With r²SCAN+D4, we obtain for Si₂Se (No. 59) a ρ_calc of 3.37 g/cm³ and an energy relative to competing phases of 162 meV per atom.
With r²SCAN, we obtain for rock-salt MgSe an electronic contribution to the dielectric constant from r2SCAN of 5.76. In the lab, MgSe (Fm-3m) shows an electronic permittivity of 5.95 (rock-salt).